Hf2Li in I4/mmm was studied in PET-OMat-S (machine-learned potential), where its elastic constant C44 equals 40.51 GPa, its Poisson's ratio (Hill average) equals 0.222, its longitudinal speed of sound in a polycrystal equals 2.876 km/s, its transverse speed of sound in a polycrystal equals 1.718 km/s and its elastic Debye temperature equals 206.2 K. CaPd<sub>2</sub>Si<sub>2</sub> in No. 139 was studied in PET-OMAD-S (machine-learned potential) (remark: without LO-TO splitting), where its highest zone-center phonon equals 384 cm⁻¹.